Simulation summary

compound, space group, system, functional, remark, result, experimental value
Na₂Pd₃O₄, Immm, -1% uniaxial strain along [001], PBEsol, -, volume 12 Å³/atom, -
TaGe2, Fddd, -, GAM, doubtful: it relaxed to a cell whose proportions differ from the given one's by over 8%, density of states within about 0.2 eV of the Fermi level 0.411 states/eV per atom, -
In4AlSb2P3, Cm, -, r2SCAN, -, hole mass (harmonic mean over directions) 0.146 m_e; highest zone-centre vibration of the computed cell 405.9 cm⁻¹; energy of mixing from In4AlSb5 and In4AlP5 in the Imm2 structure 35.47 meV/atom, -
Ba₂IrPdO₆, Fm-3m, on the lattice of Ba2IrNiO6, r2SCAN, doubtful, spin polarisation near the Fermi level -44.71 %; largest spin moment on one atom 1.328 μB, -
tetragonal LaVO4, I41/amd, -, r2SCAN, -, static dielectric constant 12, -
KNaGe₂H₆, Pm, -, SG4, -, bulk modulus 13 GPa, -
TiZr4, R-3m, -, HSE06, -, formation energy 0.2 eV/atom, -
Li2MgTiSe4, I-4, -, SevenNet-l3i5 (machine-learned potential), without LO-TO splitting, highest zone-center phonon frequency 330 cm-1, -
MoPt2-type VNi₂, -, -, r2SCAN, without LO-TO splitting, highest zone-center phonon frequency 280 cm-1, -
rutile HfO₂, -, -, r2SCAN, doubtful: two programs disagree under PBEsol, mean lattice thermal conductivity at 300 K 28.16 W/(m K); lattice thermal conductivity across the c axis at 300 K 24.58 W/(m K); lattice thermal conductivity along the c axis at 300 K 35.31 W/(m K); mean lattice thermal conductivity at 300 K with a single isotope of each element 28.33 W/(m K), "HfO2 (phase not stated): thermal conductivity = 1.73 W/(m K) (ceramic, density 9.0 g/cm3), thermal conductivity = 1.73 W/(m K) (ceramic), thermal conductivity = 1.14 W/(m K) (298 to 698 K)"
ZrS₂, Fd-3m, -, LDA, -, volume 22 Å³/atom, -
SrThF₆, Fm-3m, -, r2SCAN, -, formation energy -4.3 eV/atom, -